At the r2SCAN level, hexagonal RbNaSeO4 in P63 shows an in-plane electron effective mass m*_ab of 0.55 m0 and an effective mass of electrons along the crystallographic c axis of 0.59 m0.

At the r2SCAN level, orthorhombic zinc tantalate in Imm2 shows a modulus of the tantalum nuclear quadrupole coupling e²Qq/h of 806 MHz and a highest zero-field quadrupole resonance frequency of the Ta nuclei of 163 MHz.

At the r2SCAN level, monoclinic Ti4V2C3S3 in C2/c shows a theoretical band gap of 0.00 eV.

According to r2SCAN+rVV10, NpSb3S6 in P21/m has a volume per atom of 24.8 Å3/atom.

According to r2SCAN, Zr5Ta in Cm (remark: metallic, and in good metals electrons carry most of the heat) has a K/G of 3.02, a longitudinal elastic wave velocity (v_l) of 4.29 km/s, a shear sound velocity of 2.06 km/s, a mean sound speed of 2.31 km/s, a Debye temperature (Θ_D) of 245 K and a glass limit of κ_lat of 0.59 W/m·K.

According to r2SCAN, cubic Ba4GaNb3O12 in Im-3m has a rigidity modulus of 90.1 GPa, a Young's modulus of 231 GPa, a Poisson's ratio of 0.28, a crystal density of 6.69 g/cm3, a bulk modulus −V(∂P/∂V) of 175 GPa and an elastic anisotropy (universal index) of 0.06.

According to r2SCAN+rVV10, cubic SrPd4Sb12 in Im-3 has an electronic density of states N(E_F) with SO coupling of 0.62 per eV per atom.

According to r2SCAN+rVV10, rhombohedral Bi3Te4 in R-3m has a g(E_F) of 0.47 per eV per atom.